[GGA-PBE] MoW2SeS5, two-dimensional (2D) nanosheet (remark: doubtful): electron affinity = 3.71 eV
[SCAN] zinc-blende InSb (F-43m), (110) surface, 13.9 Å film: electron affinity = 4.02 eV [measured: electron affinity 4.59 eV (single crystal, (110) face, photoelectric threshold minus gap)]
[GGA-PBEsol] (010) Ga4PAsSb2 surface (Cm), thickness t = 10.3 Å: electron affinity = 4.19 eV
[PBE+D3(BJ)] ZrSSe (R3m), two-dimensional (2D) nanosheet, 3-layer-thick film (remark: doubtful): electron affinity = 6.07 eV
[GGA-PBE] periclase (MgO), (001) face, thickness t = 12.7 Å: electron affinity = 1.63 eV [measured: MgO (Fm-3m): electron affinity 0.85 eV]
[GGA-PBEsol] (010) SnGeTe2 surface (Cm), thickness t = 8.6 Å: electron affinity = 4.06 eV
[LDA] (100) AlTaO4 surface (C2/m), thickness t = 17.4 Å: electron affinity = 4.19 eV
[GGA-PBEsol] thortveitite-type Mg2As2O7 (C2/m), (110) surface, 10.2 Å film: electron affinity = 4.38 eV
[GGA-PBE] (010) GaAlSb2 surface (Cm), thickness t = 11.0 Å: electron affinity = 4.07 eV
[GGA-PBEsol] (010) InAlB2Sb4 surface (Cm), thickness t = 4.0 Å: electron affinity = 4.16 eV
[WC] LiSi2N3, (110)-oriented film, thickness: approx. 9 Å, indexing: ordered cell, substitution: Cu for outermost Li: electron affinity = 2.76 eV
[r²SCAN] (11-20) PbSnSeTe surface (R3m), thickness t = 4.4 Å: electron affinity = 3.43 eV
[LDA] GaAlAs2, (11-20)-oriented film, roughly 8 Å in thickness, a {110} face of the cubic parent, outermost arsenic substituted with phosphorus: electron affinity = 4.48 eV
[TPSS] (100) rutile HfO2 surface, thickness t = 12.0 Å: electron affinity = 3.44 eV [measured: HfO2 (phase not stated): electron affinity 2.7 eV]
[WC] GeSiO4 (C2221), (110) surface, 10.0 Å film: electron affinity = 4.52 eV
[LDA] CdI2-type HfS2, two-dimensional (2D) nanosheet, 2-layer-thick film: electron affinity = 5.48 eV